Calculated properties

Y2Ni2Te [P-6m2], (11-20) surface, 6.0 Å film
functional: DFT (r2SCAN)
specific surface energy: 1.19 J m-2

YAuCuIn [F-43m], (110) surface, 4.8 Å film
functional: hybrid DFT (HSE06)
remark: doubtful: it includes the strain energy of another functional's geometry
specific surface energy: 1.09 J m-2

trigonal GaSiO$_3$ [No. 162]
functional: DFT-PBEsol
average electron effective mass: 0.37 m_e

rhombohedral Au$_8$Al$_3$ [No. 167], Ge$_{\mathrm{Al}}$ (site 3 of 3), 1 in 12
functional: DFT (r2SCAN)
cell length a: 7.792 angstrom
unit-cell parameter c: 42.33 angstrom
mean distance between the dopant and its 10 nearest neighbours: 2.837 angstrom
volume change per atom: 0.642 %

cubic AuCu$_4$Sn [No. 216], Si$_{\mathrm{Sn}}$, 1 in 4
functional: r2SCAN-L
remark: doubtful: it includes the strain energy of another functional's geometry
energy of substitution: 0.59 eV

monoclinic CaMnGe$_2$O$_7$ [No. 5], F$_{\mathrm{O}}$ (site 2 of 4), 1 in 21
functional: DFT (r2SCAN)
total magnetic moment per cell: 10 μB
largest on-site spin moment: 3.400 μB

Co2PtNi [I4/mmm], (100) surface, 3.6 Å film
functional: r2SCAN+rVV10
spin polarisation near the Fermi level: -68.25 %
largest on-site spin moment: 2.169 μB

orthorhombic Al$_2$NP (110) [No. 26], 6.0 Å film
functional: DFT-PBEsol
calculated band-gap energy: 2.12 eV